Computed values

* HfZr$_{4}$Zn$_{5}$ intermetallic [P4/mmm, tetragonal], [100] axis strained uniaxially by -1.6%: OFR2 density of states within about 0.2 eV of the Fermi level 0.280 states/eV per atom
* magnesium metagermanate [P2$_{1}$/m, monoclinic]: r²SCAN+D3(BJ) hole mass (harmonic mean over directions) 3.560 m_e
* CaRh3Ga2 [P6/mmm]: PET-MAD-S 1.6 (machine-learned potential) lowest optical phonon at the zone centre (negative if imaginary) 72.50 cm⁻¹
* K$_{5}$AgO$_{2}$Se [P4/mmm, tetragonal], [001] axis strained uniaxially by +2%: PET-OMat-S+D3(BJ) (machine-learned potential) volume 28.4 Å³/atom
* IrAl2BiO8 [Cmmm], on the lattice of IrIn2BiO8: GGA-PBEsol magnetic moment 0.13 μB/atom
* BaPrAlO4 [Cmcm]: N12 largest spin moment on one atom 1.930 μB, energy relative to the I4mm order 28.10 meV/atom
* barium osmium fluoride (BaOsF$_{6}$) [R$\bar{3}$m, rhombohedral], under 10 GPa: GGA-PBEsol volume 12.9 Å³/atom
* Zr$_{2}$NiGeSi [C2/m, monoclinic]: r²SCAN+rVV10 density of states within about 0.2 eV of the Fermi level 0.554 states/eV per atom